| Compound | Symmetry | Method | Remark | Result |
|---|---|---|---|---|
| iron scandium nitride FeSc3N | Pm-3m | r²SCAN | without LO-TO splitting | highest optical phonon frequency at Γ 454 cm⁻¹ |
| In4Sb3N | P-43m | LDA | - | volume per atom 28 Å³ per atom |